Calculated properties

compound; space group; case; theory; result; lab value
BaPbIrO4; I4mm, No. 107; -; GGA-PBE; calculated band gap 0.0 eV; -
NiTiCl6; R3, No. 146; ε_biax = +1.5% in the (0001) plane; revPBE; calculated band gap 1.4 eV; -
Al2S3; R-3; -; B3LYP; calculated band gap 3.6 eV; Al2S3 (P61): band gap 4.1 eV
KAu4In6; P-6m2, No. 187; -; LAK; E_f -0.3 eV per atom; -